Simulation summary

With LDA, we obtain for an isolated sheet of W₃NbTe₃SSe₄ (remark: doubtful: it includes the strain energy of another functional's geometry) a mixing energy relative to isostructural NbW₃S₄Se₄ and NbW₃Te₄Se₄ sheets of 2.873 meV atom⁻¹.

Calculations on ZrCdN₂ in R-3m with PBEsol (remark: doubtful) yield a hole eff. mass (directional harmonic avg.) of 0.595 mₑ.